According to PET-MAD-S 1.6 (machine-learned potential), cubic zinc sulphide (-1% [110] uniaxial strain) has an elastic strain energy of 0.565 meV per atom and a uniaxial stress (tension positive) of -0.942 GPa. According to Stillinger-Weber (force field), ZnCdSSe in Pmc2₁, orthorhombic (+2.4% [010] uniaxial strain) has an elastic strain energy of 3.961 meV per atom and a uniaxial stress (tension positive) of 2.236 GPa. According to GGA-PBEsol, ZrHfN₂ in Pmmn, orthorhombic (+1% biaxial strain parallel to (001)) has an elastic strain energy of 4.147 meV per atom and a mean biaxial stress (tension positive) of 5.699 GPa. According to PBEsol+D3(BJ), MgCdPI in P3m1 (-1% biaxial strain in the (0001) plane) has an elastic strain energy of 2.184 meV per atom and a mean biaxial stress (tension positive) of -1.298 GPa. At the PET-OMat-S (machine-learned potential) level, K2MnCoF6 in P4/mmm (+0.8% uniaxial strain along [100]) (remark: not the ground state) shows an elastic strain energy of 0.267 meV per atom and a uniaxial stress (tension positive) of 0.726 GPa. According to rev-vdW-DF2, PdSe₂O₅ in C2/c, monoclinic (applied [001]–[010] shear of +4.5%) has an elastic strain energy of 2.259 meV per atom and a shearing stress of 1.110 GPa. According to revPBE, SnSi₃C₄ in Amm2, orthorhombic (+3% [001] uniaxial strain) has an elastic strain energy of 8.523 meV per atom and a uniaxial stress (tension positive) of 7.813 GPa. At the Stillinger-Weber (force field) level, CdZn2SeTe2 in Cm (-2.4% biaxial strain in the (010) plane) shows an elastic strain energy of 10.65 meV per atom and a mean biaxial stress (tension positive) of -2.612 GPa. According to PET-OMat-S (machine-learned potential), GeTiO₄ in F4̄3m, cubic (-4.5% biaxial strain parallel to (001)) has an elastic strain energy of 20.76 meV per atom and a mean biaxial stress (tension positive) of -3.176 GPa. According to SevenNet-l3i5 (machine-learned potential), Ni₆Pt₃Fe₂Mn in Pmm2, orthorhombic (applied [001]–[100] shear of +3%) has an elastic strain energy of 2.970 meV per atom and a shearing stress of 2.573 GPa. According to PET-OMAD-S (machine-learned potential), AgCuAl6 in P4/mmm (+1.6% biaxial strain in the (001) plane) has an elastic strain energy of 2.650 meV per atom and a mean biaxial stress (tension positive) of 1.645 GPa. According to PET-MAD-S 1.6 (machine-learned potential), Cd3SeTe2 in P3m1 (+1% uniaxial strain along [1-100]) has an elastic strain energy of 0.316 meV per atom and a uniaxial stress (tension positive) of 0.326 GPa. At the PBE+D3(BJ) level, silicon diselenide (SiSe₂) in Ibam, orthorhombic (-0.75% biaxial strain parallel to (100)) shows an elastic strain energy of 0.636 meV per atom and a mean biaxial stress (tension positive) of -0.439 GPa. According to GGA-PBEsol, Pt₂NCl in P4̄m2, tetragonal (-1.6% biaxial strain parallel to (001)) (remark: doubtful) has an elastic strain energy of 4.033 meV per atom. At the MACE-MPA-0 (machine-learned potential) level, Ta₃Al₃N₈ in Pm, monoclinic (+0.75% biaxial strain parallel to (001)) shows an elastic strain energy of 0.844 meV per atom and a mean biaxial stress (tension positive) of 1.293 GPa. At the GGA-PBE level, wurtzite InAs in P63mc (+2% uniaxial strain along [1-100]) shows an elastic strain energy of 2.328 meV per atom and a uniaxial stress (tension positive) of 1.312 GPa.